Computed values

Formula; Space group; Theory; Remark; Result
triclinic BaBiLaNiO6; P1; r²SCAN+U and HSE06; signs depend on the cell's orientation; "piezoelectric modulus e21 0.16 C m⁻²; piezoelectric modulus e22 0.58 C m⁻²; piezoelectric modulus e23 0.20 C m⁻²; piezoelectric modulus e24 -0.07 C m⁻²; piezoelectric modulus e25 0.10 C m⁻²; piezoelectric modulus e26 -0.23 C m⁻²"
cubic AlCr4CuS8; F-43m; r²SCAN and HSE06; signs depend on the cell's orientation; piezoelectric modulus e14 -0.01 C m⁻²
tetragonal Bi2Ni4Sb2Ti3; I-42m; DFT (r2SCAN); signs depend on the cell's orientation; "piezoelectric modulus e14 -0.46 C m⁻²; piezoelectric modulus e36 -0.49 C m⁻²"
orthorhombic CaMgPSbSr; Cmc2_1; r²SCAN+rVV10 and r²SCAN; signs depend on the cell's orientation; "piezoelectric modulus e15 -0.03 C m⁻²; piezoelectric modulus e24 0.35 C m⁻²; piezoelectric modulus e31 -0.21 C m⁻²; piezoelectric modulus e32 0.66 C m⁻²; piezoelectric modulus e33 -0.15 C m⁻²"